Relaxed structures from a DFT study of a vacancy of Te next to a vacancy of Te in CdTe (F-43m)

They can include metastable forms, forms that only their symmetry keeps from distorting, and reference structures, such as a clean host or a free molecule. Many lattices were held, and may come from another functional. Learned potentials proposed many of the starting structures, and made any amorphous part.

A supercell with the defect (108 Cd and 106 Te atoms, charge +2), relaxed in r2SCAN:
214
Lattice="0 0 19.6721 0 19.6724 0 -19.6724 0 0" pbc="T T T"
Cd -6.677 -0.001 0.002
Cd -9.878 3.291 0.022
Cd -13.142 6.528 0.015
Cd -16.378 9.841 0.006
Cd -9.874 9.832 0.005
Cd -3.3 9.853 0.017
Cd -13.128 13.119 0.001
Cd -6.6 13.073 0.007
Cd -13.136 19.64 0.032
Cd -16.426 3.148 0.059
Cd -19.596 13.072 0.071
Cd -3.636 3.743 0.412
Cd -19.649 18.579 1.096
Te -18.181 1.493 1.559
Te -11.497 1.638 1.644
Te -4.939 1.608 1.628
Te -14.799 4.878 1.63
Te -8.198 4.921 1.631
Te -18.02 8.198 1.645
Te -11.491 8.173 1.639
Te -4.916 8.186 1.643
Te -14.743 11.471 1.643
Te -1.636 11.462 1.647
Te -11.492 14.755 1.648
Te -14.806 18.03 1.643
Te -8.248 18.033 1.64
Te -1.557 4.967 1.713
Te -8.22 11.456 1.652
Te -4.952 14.72 1.686
Te -18.02 14.76 1.667
Cd -0.109 16.631 3.041
Cd -16.434 0.042 3.284
Cd -9.881 0.014 3.301
Cd -19.566 3.216 3.276
Cd -13.128 3.29 3.285
Cd -6.611 3.299 3.314
Cd -16.383 6.55 3.285
Cd -9.84 6.567 3.289
Cd -3.269 6.608 3.334
Cd -19.652 9.84 3.287
Cd -13.112 9.83 3.282
Cd -6.552 9.841 3.284
Cd -16.376 13.117 3.279
Cd -9.856 13.116 3.284
Cd -3.219 13.11 3.314
Cd -13.15 16.405 3.267
Cd -6.622 16.409 3.263
Cd -3.556 0.331 3.692
Te -1.585 14.884 4.788
Te -14.758 1.642 4.912
Te -8.208 1.629 4.93
Te -18.026 4.913 4.924
Te -11.479 4.922 4.915
Te -4.908 4.909 4.914
Te -14.758 8.197 4.918
Te -8.189 8.2 4.916
Te -1.624 8.223 4.944
Te -18.025 11.486 4.914
Te -11.475 11.469 4.922
Te -4.908 11.493 4.909
Te -14.743 14.748 4.924
Te -8.203 14.755 4.918
Te -18.02 18.005 4.912
Te -11.492 18.024 4.918
Te -1.559 1.676 5.005
Te -4.951 17.987 4.952
Cd -19.661 13.2 6.472
Cd -13.128 -0.001 6.553
Cd -16.371 3.281 6.562
Cd -9.851 3.292 6.564
Cd -3.275 3.318 6.606
Cd -19.658 6.564 6.559
Cd -13.116 6.566 6.559
Cd -6.558 6.564 6.554
Cd -16.392 9.844 6.558
Cd -9.834 9.837 6.559
Cd -3.277 9.865 6.57
Cd -13.111 13.111 6.561
Cd -6.556 13.118 6.555
Cd -16.376 16.394 6.555
Cd -9.856 16.389 6.557
Cd -3.219 16.359 6.563
Cd -19.596 19.601 6.6
Cd -6.6 19.665 6.599
Te -1.615 11.536 8.137
Te -18.014 1.644 8.203
Te -11.482 1.639 8.187
Te -4.924 1.639 8.191
Te -14.75 4.926 8.203
Te -8.198 4.927 8.189
Te -1.627 4.942 8.216
Te -18.027 8.2 8.197
Te -11.473 8.199 8.196
Te -4.919 8.21 8.185
Te -14.751 11.475 8.198
Te -8.193 11.482 8.19
Te -18.025 14.759 8.186
Te -11.475 14.75 8.204
Te -4.908 14.763 8.179
Te -14.743 18.029 8.202
Te -8.22 18.021 8.216
Te -1.636 18.025 8.21
Cd -19.642 3.296 9.821
Cd -13.105 3.287 9.829
Cd -6.57 3.287 9.823
Cd -16.389 6.564 9.839
Cd -9.84 6.564 9.835
Cd -3.288 6.582 9.831
Cd -13.112 9.839 9.833
Cd -6.564 9.842 9.83
Cd -19.666 9.885 9.787
Cd -16.392 13.115 9.828
Cd -9.833 13.113 9.835
Cd -3.278 13.102 9.807
Cd -19.652 16.385 9.833
Cd -13.112 16.39 9.842
Cd -6.552 16.388 9.831
Cd -16.378 19.666 9.831
Cd -9.874 19.668 9.84
Cd -3.3 19.656 9.818
Te -1.638 1.639 11.431
Te -1.64 8.238 11.434
Te -1.624 14.728 11.449
Te -14.733 1.628 11.466
Te -8.221 1.653 11.456
Te -18.026 4.916 11.491
Te -11.476 4.924 11.477
Te -4.927 4.928 11.465
Te -14.75 8.197 11.475
Te -8.195 8.2 11.472
Te -18.027 11.475 11.472
Te -11.472 11.477 11.473
Te -4.919 11.487 11.463
Te -14.758 14.754 11.475
Te -8.189 14.757 11.472
Te -18.02 18.028 11.475
Te -11.491 18.034 11.499
Te -4.916 18.029 11.486
Cd -0.002 0.021 13.046
Cd -3.262 3.275 13.035
Cd -6.605 0.003 13.064
Cd -16.355 3.263 13.089
Cd -9.856 3.28 13.115
Cd -13.121 6.558 13.114
Cd -6.569 6.563 13.109
Cd 0.002 6.616 13.057
Cd -16.389 9.833 13.108
Cd -9.84 9.837 13.108
Cd -3.288 9.841 13.09
Cd -19.658 13.114 13.109
Cd -13.116 13.113 13.106
Cd -6.558 13.119 13.108
Cd -3.268 16.339 13.065
Cd -16.383 16.387 13.122
Cd -9.84 16.384 13.105
Cd -13.142 19.658 13.145
Te -17.994 1.576 14.742
Te -4.949 1.686 14.715
Te -1.685 4.964 14.708
Te -11.476 8.195 14.749
Te -4.927 8.207 14.744
Te -14.75 11.47 14.747
Te -8.198 11.483 14.745
Te -1.628 11.456 14.73
Te -11.478 14.757 14.75
Te -1.556 17.96 14.706
Te -11.488 1.639 14.757
Te -14.761 4.912 14.76
Te -8.203 4.919 14.753
Te -18.026 8.181 14.756
Te -18.026 14.748 14.759
Te -4.908 14.759 14.764
Te -14.799 18.042 14.795
Te -8.198 18.041 14.752
Cd -3.636 19.26 15.93
Cd -19.264 3.687 15.985
Cd -13.127 3.274 16.399
Cd -6.626 3.265 16.406
Cd -16.355 6.583 16.409
Cd -9.856 6.557 16.392
Cd -3.262 6.637 16.397
Cd -13.105 9.844 16.385
Cd -6.57 9.849 16.385
Cd -19.642 9.852 16.376
Cd -16.371 13.111 16.391
Cd -9.851 13.108 16.38
Cd -3.274 13.066 16.354
Cd -13.128 16.387 16.382
Cd -6.611 16.358 16.374
Cd -9.878 19.65 16.381
Cd -19.565 16.397 16.457
Cd -16.426 19.613 16.524
Te -14.749 1.623 18.049
Te -8.243 1.64 18.032
Te -11.489 4.915 18.033
Te -4.95 4.957 17.986
Te -14.733 8.206 18.044
Te -8.221 8.216 18.019
Te -1.638 8.242 18.033
Te -18.014 11.469 18.028
Te -11.482 11.485 18.033
Te -4.924 11.481 18.033
Te -8.208 14.742 18.043
Te -1.559 14.667 17.996
Te -14.758 14.76 18.03
Te -11.497 18.028 18.034
Te -17.994 4.93 18.096
Te -4.939 18.044 18.065
Te -18.181 18.114 18.18
Cd -3.556 15.98 19.342
Cd -16.434 16.388 19.629
Cd -6.605 6.608 19.669
Cd -0.003 6.626 19.651
Cd -9.88 16.372 19.658
